Calculated properties

compound  case  theory  remark  result
hydroxylated α-Al2O3(0001), with 15.3 bridging OH per nm²  surface O atom (bonded to H and 2 Al, and to Ga of the adsorbate; donating 2 H bonds to O; level with the adsorbate-free surface's top heavy atom; one of 3 alike) beside the adsorbed product of the step O-H* + Ga2Cl6 → O-Ga2Cl5* + HCl, coverage 0.73 per nm²  PBEsol ΔSCF on r2SCAN+rVV10 geometries  its lab check passed, but had no case like this; the product may have lower forms  core-level O 1s binding energy (from the vacuum level of the adsorbate-free surface, calibrated to one measured line) 536.17 eV; core-level O 1s binding-energy shift (relative to the substrate's own line) 1.83 eV
bare Cu₂O (111) substrate  surface O atom (bonded to 3 Cu, and to Si of the adsorbate; 0.1 Å above the adsorbate-free surface's top heavy atom) beside reacted SiCl4 (split into Cl3Si (on Cu and O) and Cl (on Cu)), coverage = 0.81/nm2  HSE06 ΔSCF on r2SCAN+rVV10 geometries  its lab check passed, but had no case like this; another termination may be more stable; the surface is metastable, as it has a lower form; includes a rearrangement of the slab; other products may be lower  core-level O 1s binding energy (from the vacuum level of the adsorbate-free surface, calibrated to one measured line) 537.35 eV; core-level O 1s binding-energy shift (relative to the substrate's own line) 1.68 eV
am-HfO₂ with a surface OH concentration of 6.7 per nm²  surface O atom (bonded to Hf, and to Zr of the adsorbate; level with the adsorbate-free surface's top heavy atom) beside the adsorbed product of the step O-H* + ZrCl4 → O-ZrCl3* + HCl, coverage = 0.84/nm2  PBEsol ΔSCF on r2SCAN+rVV10 geometries  its lab check passed, but had no case like this; one small patch, and a learned potential made the glass; the product may have lower forms  core-level O 1s binding energy (from the vacuum level of the adsorbate-free surface, calibrated to one measured line) 534.84 eV; core-level O 1s binding-energy shift (relative to the substrate's own line) 0.33 eV
hydroxylated cubic bixbyite In₂O₃(111) (3.4 bridging OH/nm²)  surface O atom (bonded to H and 3 In; donating an H bond to F; 0.9 Å below the adsorbate-free surface's top heavy atom) beside reacted HF (split into F (on In) and H (on O)), coverage = 0.56/nm2  r2SCAN ΔSCF on r2SCAN+rVV10 geometries  its lab check passed, but had no case like this; other products may be lower  core-level O 1s binding energy (from the vacuum level of the adsorbate-free surface, calibrated to one measured line) 536.15 eV; core-level O 1s binding-energy shift (relative to the substrate's own line) 2.28 eV; initial-state part of the O 1s shift (relative to the substrate's own line) 1.30 eV; final-state (screening) part of the O 1s shift (relative to the substrate's own line) 0.98 eV
am-Ta₂O₅ with a surface OH concentration of 4.7 per nm²  surface O atom (bonded to H and Ta, and to Ti of the adsorbate; donating an H bond to O; 1.1 Å below the adsorbate-free surface's top heavy atom) beside the adsorbed product of the step O-Ti(OiPr)3* + H2O → O-Ti(OH)(OiPr)2* + iPrOH (earlier: Ti(OiPr)4 binds at O-H and loses OiPr as iPrOH), coverage = 0.79/nm2  r2SCAN ΔSCF on r2SCAN+rVV10 geometries  its lab check passed, but had no case like this; one small patch, and a learned potential made the glass; the surface is metastable, as it has a lower form; the product may have lower forms  core-level O 1s binding energy (from the vacuum level of the adsorbate-free surface, calibrated to one measured line) 536.07 eV; core-level O 1s binding-energy shift (relative to the substrate's own line) 0.83 eV; initial-state part of the O 1s shift (relative to the substrate's own line) 0.02 eV; final-state (screening) part of the O 1s shift (relative to the substrate's own line) 0.81 eV
α-cristobalite SiO2(101) with 4.9 single silanols per nm²  surface O atom (bonded to Si, and to Si of the adsorbate; level with the adsorbate-free surface's top heavy atom) beside the adsorbed product of the step O-SiH2I* + O3 → O-SiHI(OOOH)* (earlier: SiH2I2 binds at O-H and loses I as HI), coverage 0.61 per nm²  PBEsol ΔSCF on r2SCAN+rVV10 geometries  its lab check passed, but had no case like this; the product may have lower forms  core-level O 1s binding energy (from the vacuum level of the adsorbate-free surface, calibrated to one measured line) 538.25 eV; core-level O 1s binding-energy shift (relative to the substrate's own line) 0.31 eV
amorphous Si3N4 with 4.3 F and 4.3 NH per nm²  O atom (bonded to H and C, and to Si of the surface; donating an H bond to N) of intact adsorbed EtOH, coverage 0.86 per nm²  PBEsol ΔSCF on r2SCAN+rVV10 geometries  its lab check passed, but had no case like this; one small patch, and a learned potential made the glass; the surface is metastable, as it has a lower form  core-level O 1s binding energy (from the vacuum level of the adsorbate-free surface, calibrated to one measured line) 538.71 eV
unfunctionalized (101̄0) face of ZnO in the wurtzite structure  surface O atom (bonded to 3 Zn, and to B of the adsorbate; 0.1 Å above the adsorbate-free surface's top heavy atom) beside reacted BCl3 (split into BCl2 (on O and Zn) and Cl (on Zn)), coverage = 0.75/nm2  HSE06 ΔSCF on r2SCAN+rVV10 geometries  its lab check passed, but had no case like this; other products may be lower  core-level O 1s binding energy (from the vacuum level of the adsorbate-free surface, calibrated to one measured line) 537.50 eV; core-level O 1s binding-energy shift (relative to the substrate's own line) 2.12 eV
bare Al(111)  O atom (in C5H7CuO2; bonded to C and Cu) of the adsorbed product of the step Cu(acac)2 → Cu(acac)* + acac*, coverage 0.91 per nm²  PBEsol ΔSCF on r2SCAN+rVV10 geometries  its lab check passed, but had no case like this; the product may have lower forms  core-level O 1s binding energy (from the Fermi level, calibrated to one measured line) 531.62 eV
bare (110)-oriented tantalum surface  O atom (in C5MoO5; bonded to C, and to 3 Ta of the surface; one of 3 alike) of the adsorbed product of the step Mo(CO)6 → Mo(CO)5* + CO*, coverage = 0.81/nm2  RPBE ΔSCF on r2SCAN+rVV10 geometries  its lab check passed, but had no case like this; the product may have lower forms  core-level O 1s binding energy (from the Fermi level, calibrated to one measured line) 532.11 eV
bare (110) surface of rutile TiO₂  surface O atom (bonded to H and 2 Ti; donating an H bond to S; level with the adsorbate-free surface's top heavy atom) beside the adsorbed product of the step H2S → SH* + H* (H2S dissociates at a bond to H), coverage = 0.87/nm2  PBEsol ΔSCF on r2SCAN+rVV10 geometries  its lab check passed, but had no case like this; the product may have lower forms  core-level O 1s binding energy (from the vacuum level of the adsorbate-free surface, calibrated to one measured line) 536.87 eV; core-level O 1s binding-energy shift (relative to the substrate's own line) 0.75 eV
bare Cu(111)  O atom (bonded to 3 Cu of the surface; one of 2 alike) of the adsorbed product of the step O2 → O* + O* (O2 dissociates at its O-O bond), coverage 1.14 per nm²  RPBE ΔSCF on r2SCAN+rVV10 geometries  the product may have lower forms  core-level O 1s binding energy (from the Fermi level, calibrated to one measured line) 529.12 eV
bare (111)-oriented palladium surface  O atom (bonded to C; O-C 1.17 Å; one of 2 alike) of intact adsorbed Mo(CO)6, coverage = 0.95/nm2  RPBE ΔSCF on r2SCAN+rVV10 geometries  its lab check passed, but had no case like this; at best metastable, as a reacted form is lower  core-level O 1s binding energy (from the Fermi level, calibrated to one measured line) 531.28 eV
hydroxylated (0001) surface of hexagonal La₂O₃ with 10.0 OH groups per nm²  surface O atom (bonded to 2 H and 2 La; donating an H bond to F, donating an H bond to O; 0.1 Å above the adsorbate-free surface's top heavy atom) beside reacted HF (split into F (on La) and H (on O)), coverage = 0.83/nm2  PBEsol ΔSCF on r2SCAN+rVV10 geometries  its lab check passed, but had no case like this; one of several forms of this termination; the surface is metastable, as it has a lower form; other products may be lower; a little less sure, as it converged slowly  core-level O 1s binding energy (from the vacuum level of the adsorbate-free surface, calibrated to one measured line) 536.18 eV
pristine (001) facet of C54-type TiSi₂  O atom (bonded to C, and to Si and Ti of the surface) of intact adsorbed HCHO, coverage = 0.64/nm2  RPBE ΔSCF on r2SCAN+rVV10 geometries  its lab check passed, but had no case like this; the thin slab distorts; the surface is metastable, as it has a lower form  core-level O 1s binding energy (from the Fermi level, calibrated to one measured line) 531.90 eV
bare In₀.₅Ga₀.₅As (110) substrate  O atom (bonded to Ru, and to Ga and In of the surface) of intact adsorbed RuO4, coverage = 0.69/nm2  HSE06 ΔSCF on r2SCAN+rVV10 geometries  its lab check passed, but had no case like this; the alloy is an ordered stand-in; a bond of the surface opens; less sure, as electrons probably drifted into a level that the hole pulls down  core-level O 1s binding energy (from the vacuum level of the adsorbate-free surface, calibrated to one measured line) 535.17 eV